monoclinic Ca3Mg3La4 (P2/m)
functional: HISS
remark: doubtful: the cell and its end members may not have kept one structure
alloy formation enthalpy from the R-3m parent compounds Ca3La2 and Mg3La2: -65.27 meV/atom